3C-CSi(110) surface, hydrogen-terminated film, 4.6 Å thick
functional: LDA
conduction band minimum below the vacuum level: 2.84 eV

Ta2O5 (space group Cmmm), (010) surface, 13.1 Å film
functional: PBE
conduction band minimum below the vacuum level: 4.65 eV
measured: Ta2O5 (phase not stated): electron affinity 3.3 eV